First-principles data

Al3 La2 Pb1 (#25)
functional: DFT (LDA)
density of states within about 0.2 eV of the Fermi level: 0.429 states/eV per atom

rock-salt indium arsenide, -1.6% uniaxial strain along [110]
functional: DFT (LDA)
density of states within about 0.2 eV of the Fermi level: 0.553 states/eV per atom
mean Fermi velocity: 8.536 10⁵ m/s

Al1 N2 Ru1 (#166)
functional: DFT-PBE
density of states within about 0.2 eV of the Fermi level: 0.619 states/eV per atom
mean Fermi velocity: 2.817 10⁵ m/s

MoN (P-62m)
functional: PW91
density of states within about 0.2 eV of the Fermi level: 0.874 states/eV per atom